DFT results

CuMoO4 (space group Cmcm), (110) surface, 9.6 Å film / PBEsol / work function 4.96 eV
AlAsO4 (space group Cmmm), (100) surface, 15.0 Å film / vdW-DF3-opt1 / work function 7.82 eV
intermetallic Ta$_4$WMo$_5$ (space group #123), (110) surface, 9.0 Å film / optPBE-vdW / work function 4.71 eV
ZrCd3 (space group Pm-3m), (111) surface, 10.0 Å film / HSE03 / work function 3.92 eV
Y$_4$HfN$_5$ (yttrium hafnium nitride) (space group #87), (110) surface, 10.7 Å film / HSE06 / work function 1.78 eV
YNiGa (space group Pnma), (010) surface, 4.2 Å film / HSE12 / work function 2.83 eV
intermetallic V$_3$Cr$_2$ (space group #139), (001) surface, 7.3 Å film / optB86b-vdW / work function 4.15 eV
Y5GeTe4 (space group I4/m), (001) surface, 12.0 Å film / PBEsol / work function 3.21 eV
MgRh2Zn3 (space group P21/m), (010) surface, 6.0 Å film / AM05 / work function 3.94 eV
intermetallic Ca$_4$Pt$_3$Ag (space group #166), (10$\bar{1}$0) surface, 4.3 Å film / PBEsol / work function 2.69 eV
CoNiInSb (space group P21), (100) surface, 4.9 Å film / PBEsol / work function 4.46 eV
intermetallic Y$_2$CuGa, (110) slab, about 7 Å thick, with Au for the outermost Ga / HSE06 / work function 3.38 eV